- non-crystalline Ta$_2$O$_5$, reaction Ta-O + H2S → Ta-SH + H-O of one molecule with one Ta-O bond, reactant state with the molecule at the site, one scissile bond of 1.84 Å picked for a low-energy TS, attacked Ta centre bearing 6 O, departing O bearing 2 Ta at 141° to the scissile bond: r2SCAN+rVV10 (remark: a learned potential made the glass; other bonds change too) Bader atomic charge Q of the attacked tantalum centre 2.98 e, Bader charge of the leaving oxygen -1.15 e, AIM charge on the sulfur atom from the reactant molecule 0.04 e, transferred-H Bader charge 0.01 e
- non-crystalline Ta$_3$N$_5$, reaction Ta-N + HCl → Ta-Cl + H-N of one molecule with one Ta-N bond, reacting bond 1.94 Å, picked for a low product, attacked Ta CN(N) = 5, leaving N CN(Ta) = 3, angles to the bond 100°/102°, in the product: r2SCAN+rVV10 (remark: a learned potential made the glass; other bonds change too; the molecule falls apart with no barrier; the attacked bond doesn't fully break) Bader atomic charge Q of the attacked tantalum centre 2.62 e, Bader charge of the leaving nitrogen -1.48 e, AIM charge on the chlorine atom from the reactant molecule -0.70 e, transferred-H Bader charge 0.46 e